Simulation summary

amorphous HfO2 with 6.7 OH/nm², reaction HfI4 → HfI3* + I*, slab cell with a surface area of 1.19 nm²
functional: r2SCAN+rVV10
remark: one patch of a glass that a learned potential made
q_B(reacting O, TS) from Bader charge analysis: -1.32 e
q_B(reacting I, TS) from Bader charge analysis: -0.70 e

amorphous SiO2 with 4.1 OH/nm², reaction O-[C4H12NSi]* + Ta(NMe2)5 → O-Ta(NMe2)4* + [C4H12NSi]NMe2 (Ta(NMe2)5 = pentakis(dimethylamido)tantalum) at a full inhibitor layer of bis(dimethylamino)dimethylsilane (bound by SiMe2(NMe2)2 + H* → SiC4H12N* + C2H7N; 2.1 per nm²), slab cell with a surface area of 1.45 nm²
functional: r2SCAN+rVV10
remark: an unconfirmed saddle; one patch of a glass that a learned potential made; the slab has a lower form
q_B(reacting O, TS) from Bader charge analysis: -1.66 e
q_B(reacting Si, TS) from Bader charge analysis: 2.94 e
q_B(reacting Ta, TS) from Bader charge analysis: 2.64 e
q_B(reacting N, TS) from Bader charge analysis: -1.20 e

amorphous Al2O3 with 7.2 OH/nm², reaction O-H* + MoCp2H2 → O-MoH2(C5H5)* + CpH (MoCp2H2 = bis(cyclopentadienyl)dihydridomolybdenum) at a full inhibitor layer of bis(dimethylamino)dimethylsilane (bound by SiMe2(NMe2)2 + H* → SiC4H12N* + C2H7N; 1.8 per nm²), slab cell with a surface area of 1.11 nm²
functional: r2SCAN+rVV10
remark: one patch of a glass that a learned potential made; the slab has a lower form
q_B(reacting O, TS) from Bader charge analysis: -1.37 e
q_B(reacting H, TS) from Bader charge analysis: 0.40 e
q_B(reacting Mo, TS) from Bader charge analysis: 1.53 e
q_B(reacting C, TS) from Bader charge analysis: -0.18 e